Calculated properties

a-Si0.58Y0.42O1.559N0.154 | DFT (r2SCAN) (remark: a learned potential made the glass) | formation energy -3.105 eV/atom
a-Sb25Ge22Se32.3Te20.7 | r²SCAN+D3 (remark: a learned potential made the glass) | formation energy -0.073 eV/atom
a-La0.55Si0.45O1.07N0.437 | DFT (r2SCAN) (remark: a learned potential made the glass) | formation energy -2.789 eV/atom
amorphous 83.4SiO2–7Sc2O3–9.6TiO2 (mol%) | DFT (r2SCAN) (remark: a learned potential made the glass) | formation energy -3.018 eV/atom
amorphous 33.3La2O3–51.9SiO2–14.8Sc2O3 (mol%) | DFT (r2SCAN) (remark: a learned potential made the glass) | formation energy -3.471 eV/atom
amorphous 34.8Al2O3–58.2SiO2–7.1Sc2O3 (mol%) | DFT (r2SCAN) (remark: a learned potential made the glass) | formation energy -3.060 eV/atom
a-As31Sb14Te55 | r²SCAN+D3 (remark: a learned potential made the glass) | formation energy 0.075 eV/atom
amorphous 65.8SiO2–27.5Ta2O5–6.7Y2O3 (mol%) | DFT (r2SCAN) (remark: a learned potential made the glass) | formation energy -2.997 eV/atom
a-Si0.51Mg0.42Ti0.07O1.376N0.136 | DFT (r2SCAN) (remark: a learned potential made the glass) | formation energy -2.759 eV/atom
amorphous 58.2SiO2–26.5MgO–5.8Ta2O5–9.5TiO2 (mol%) | DFT (r2SCAN) (remark: a learned potential made the glass) | formation energy -2.944 eV/atom
a-Mg0.64Si0.36O1.203N0.105 | DFT (r2SCAN) (remark: a learned potential made the glass) | formation energy -2.742 eV/atom
amorphous 31.6Al2O3–55.3SiO2–13.2MgO (mol%) | DFT (r2SCAN) (remark: a learned potential made the glass) | formation energy -3.005 eV/atom